First-principles data

GGA-PBEsol gives PtCoAl4 in P4/mmm, #123 a density ρ of 6.272 g cm⁻³, a mean distance to the closest neighbouring atom of 2.475 Å, a unit cell dimension a of 4.198 Å, a unit-cell parameter c of 5.436 Å and a ⟨d⟩ from the Pt site to its 10 NNs of 2.577 Å.
LDA gives CuInO2 in Pna21, #33 (remark: doubtful: it includes the strain energy of another functional's geometry) a total energy with respect to the P4mm structure of -131.5 meV atom⁻¹.
GGA-PBEsol gives Mg2Zn5O7 in R3m, #160 (at p = 4 GPa) a cell volume per atom of 11.5 Å³/atom.
GGA-PBE gives ordered Sc0.5In0.5N in R-3m, #166 (-1.2% [1-100] uniaxial strain) a strain energy E_s of 1.760 meV atom⁻¹ and a σ (uniaxial, tension positive) of -3.670 GPa.